DFT results

According to r2SCAN+rVV10, Tl2HfO3 (P21/m, no. 11) has an average QTAIM atomic volume of Tl of 26.2 Å3, an average QTAIM atomic volume of Hf of 10.4 Å3 and an average QTAIM atomic volume of O of 14.3 Å3.
At the r2SCAN+rVV10 shifted to the HSE06 gap level, Bi2SeS2 (Immm) shows a RI at 589 nm (along a) of 5.61, a refractive index n along [010] at λ = 589 nm of 4.20 and a refractive index nc at 589 nm of 4.79.
According to r2SCAN with spin–orbit coupling, Ba3PtS2 (Immm, no. 71) has a spin-splitting energy ΔE (VB) of 0.00 meV, a spin-splitting coefficient αVB of 0.00 eV Å, a conduction-band spin splitting of 0.00 meV and a linear spin-splitting coefficient of the conduction band of 0.00 eV Å.
According to r²SCAN, Ca6Sn2NH (Fm-3m, no. 225) has an average net Bader charge per Ca atom of 1.33 e, an average net Bader charge per Sn atom of -2.56 e, an average net Bader charge per N atom of -2.02 e and an average net Bader charge per H atom of -0.85 e.
At the r²SCAN level, Fe2CoCuN (P4/mmm, no. 123) shows a Co–N nearest-neighbor distance of 1.88 Å, a Fe–N nearest-neighbor distance of 1.89 Å and a Fe–Cu nearest-neighbor distance of 2.66 Å.
According to r²SCAN, BaGa4O7 (P63/m) has a mn* parallel to the (001) plane of 0.31 m_e and an electron effective mass along c of 0.35 m_e.
At the r²SCAN level, Pd4Cu2Ag (R-3m, no. 166) shows a formation energy of -0.05 eV atom⁻¹.
According to r²SCAN, Zn5Ge (Cmmm, no. 65) has a plasma frequency of 9.75 eV, a root mean square (RMS) electron velocity on the Fermi surface of 13.9 ×10⁵ m/s, a ρλ of 7.44 ×10⁻¹⁶ Ω m², a smallest intraband plasma frequency of 9.54 eV, a plasma frequency along the direction where it is highest of 9.90 eV and a ρλ along the most favorable axis of 7.18 ×10⁻¹⁶ Ω m².
At the r²SCAN level, BaPb2Ti2O7 (R32, no. 155) shows a volume per atom of 19.2 Å3/atom.
At the r2SCAN+U+rVV10 level, CsHg2MnI8 (P-1, no. 2) shows a Hg–I nearest-neighbor distance of 2.71 Å, a Mn–I nearest-neighbor distance of 2.83 Å and a Cs–I nearest-neighbor distance of 3.83 Å.
At the r²SCAN level, Cs8Au5I (I-4) shows an I-site Vzz of 1.52 ×10²¹ V/m², an EFG asymmetry parameter η at the I site of 0.00, a magnitude of the I quadrupole coupling constant of 25.3 MHz and a maximum iodine nuclear quadrupole resonance (NQR) frequency of 7.59 MHz.
At the r²SCAN level, HfCo (Immm, no. 71) shows a DOS at the Fermi level (SOC included) of 0.53 per eV per atom and a cohesion energy calculated with SO coupling of 5.64 eV atom⁻¹.
According to r²SCAN, Y6PSe3S2 (C2/m, no. 12) has a color coordinate L* of 73, a CIELAB a* of 8, a color parameter b* of 51 and a metric chroma C*ab of 52.
At the r²SCAN level, Nb6MoNi (I4/mmm) shows a width of the hyperbolic region of 0.00 eV and a mean interband ε″ (800–2500 nm) of 76.
According to r²SCAN, CrFeAs2 (Pnnm, no. 58) has an electronic density of states at the Fermi level N(EF) of 0.49 per eV per atom.
At the r²SCAN level, Ti2TaGe2 (P4/mbm, no. 127) shows a C_abs/V of a small sphere in water (400–700 nm) of 14 μm²/μm³ and a C_abs/V of a small sphere in water (700–1350 nm) of 5.1 μm²/μm³.
According to r2SCAN+rVV10 shifted to the HSE06 gap, C28H20Br2HgN8O2 (P-1, no. 2) has a calculated optical absorption onset relative to Eg of 0.00 eV, a direct absorption edge (α = 10 μm⁻¹) of 3.53 eV, an optical absorption coefficient for vertical transitions at a wavelength of 589 nm of 0.00 per μm and an ideal solar cell efficiency for a 0.5 μm thick absorber with direct absorption only of 12.2 %.
According to r²SCAN, Cu2SiSeS2 (Imm2, no. 44) has a number of electrons in occupied 3d states per Cu atom of 9.8, a centre of gravity of the occupied Cu 3d states with respect to the top of the valence band of -2.20 eV, a number of electrons in occupied 3p states per Si atom of 2.2, a number of electrons in occupied 4p states per Se atom of 4.5, a centre of gravity of the occupied Se 4p states with respect to the top of the valence band of -4.68 eV and a number of electrons in occupied 3p states per S atom of 4.8.
At the r2SCAN+rVV10 level, C6H16Cl2N4O10 (P21/c) shows an electron effective mass of 5.00 m_e.
At the HSE level, Ba3Cu3Sc3InO12 (I222, no. 23) shows a largest absolute integrated magnetization in any Cu atomic sphere of 0.68 μB and a largest absolute integrated magnetization in any O atomic sphere of 0.17 μB.
At the r²SCAN level, K2YNpO6 (Fm-3m) shows an average QTAIM atomic volume of K of 18.3 Å3, an average QTAIM atomic volume of Y of 12.4 Å3, an average QTAIM atomic volume of Np of 13.0 Å3 and an average QTAIM atomic volume of O of 15.4 Å3.
At the r²SCAN level, LuMn6Sn6 (P6/mmm, no. 191) shows a net magnetization of 0.00 μB/atom.
According to r²SCAN, Th3Al2 (P4/mbm, no. 127) has a number of electrons in occupied 6d states per Th atom of 3.0, a mean energy of the filled thorium 6d states measured from the Fermi level of -1.45 eV, a number of electrons in occupied 5f states per Th atom of 0.4, a mean energy of the filled thorium 5f states measured from the Fermi level of -0.85 eV, a number of electrons in occupied 3p states per Al atom of 1.9 and a mean energy of the filled aluminum 3p states measured from the Fermi level of -1.72 eV.
At the r²SCAN level, the 119Sn Mössbauer spectrum of SrRu3Sn6 (Cmcm, no. 63) shows a mean IS (vs. CaSnO3 or SnO2) of 1.99 mm/s.
According to r²SCAN, AgCdF4 (I4/mcm) has an electron effective mass of 28.00 m_e.
At the r2SCAN shifted to the HSE06 gap level, KSmP4O12 (C2/c, no. 15) shows a refractive index n (λ → ∞) of 1.60, an optical dielectric constant of 2.57, a real refractive index (589 nm) of 1.62, a double refraction at long wavelengths of 0.028, a Δn(589 nm) of 0.029 and an Abbe value of 79.
According to r²SCAN, Mg6Ir2Cu (P-3m1, no. 164) has an imaginary part of the interband dielectric function at 3 eV of 12 and an imaginary part of the interband dielectric function at 5 eV of 4.6.
At the r2SCAN+rVV10 level, CsRb2Ge2Br7 (C2/m, no. 12) shows a number of electrons in occupied 5p states per Cs atom of 6.0, a centre of gravity of the occupied Cs 5p states with respect to the top of the valence band of -8.46 eV, a number of electrons in occupied 4p states per Rb atom of 6.0, a centre of gravity of the occupied Rb 4p states with respect to the top of the valence band of -11.25 eV, a number of electrons in occupied 4s states per Ge atom of 1.9 and a centre of gravity of the occupied Ge 4s states with respect to the top of the valence band of -7.10 eV.
At the r²SCAN level, LaBeGe2 (Cmcm, no. 63) shows a N_5d(EF) of La in states/(eV·La atom) of 0.39, a N_4f(EF) of La in states/(eV·La atom) of 0.12, a N_4s(EF) of Ge in states/(eV·Ge atom) of 0.059 and a N_4p(EF) of Ge in states/(eV·Ge atom) of 0.20.
According to r2SCAN+rVV10, Cs2Ag2TiSe4 (C222, no. 21) has a calculated minimum direct band gap of 1.97 eV.
According to r²SCAN, BaGeReO6 (P312, no. 149) has a volume per atom of 14.5 Å3/atom.
According to r²SCAN, ZnO (I4/m, no. 87) has an electron density-of-states effective mass of 0.27 m_e, a Nc at 300 K of 3.5e+18 cm⁻³, a splitting between the lowest and second-lowest conduction bands of 4.63 eV, an effective mass (holes) of 1.7 m_e, a m*_DOS,h of 2.7 m_e and a 300 K effective density of valence-band states NV of 1.1e+20 cm⁻³. As measured, ZnO (wurtzite, P63mc) has a hole mass of 0.59 m_e.